Compound & Symmetry & Case & Method & Result \\
\hline
Ni$_2$PdCo$_7$ & P3m1 & - & SevenNet-0 (machine-learned potential) & formation energy 0.05 eV per atom \\
HgMgS$_2$ & Pna2$_1$ & (100) surface plane, t$_{film}$ = 3.5 Å & hybrid DFT (HSE06) & mean distance to the nearest neighbour 2.388 Å; distance between the film's outermost nuclei 1.819 Å; shortest distance between two atoms 2.361 Å \\
AgCd$_3$Ca$_4$ & Im$\bar{3}$m & - & DFT (PBEsol) & volume 26.1 Å³ per atom \\
ZnPtBa & P$\bar{6}$m2 & (11$\bar{2}$0) surface plane, t$_{film}$ = 8.8 Å & hybrid DFT (HSE06) & work function 2.68 eV \\